{"formula": "amorphous HfO2 with 6.7 OH per nm²", "case": "reaction C6H6O3P* + H* → C6H6 + HO3P* at a full inhibitor layer of phenylphosphonic acid (bound by PhPO3H2 + OH* → PC6H5O3* + H* + H2O; 3.3 per nm²), 1.19 nm² cell", "xc": "HSE06-D3(BJ)//r2SCAN+rVV10", "remark": "r2SCAN+rVV10 missed its lab check on layers' densities and losses; one patch of a glass that a learned potential made; other bonds change too", "reaction energy to the adsorbed products [eV]": 2.37, "reaction energy including product desorption [eV]": 3.06, "gaseous product desorption energy [eV]": 0.69}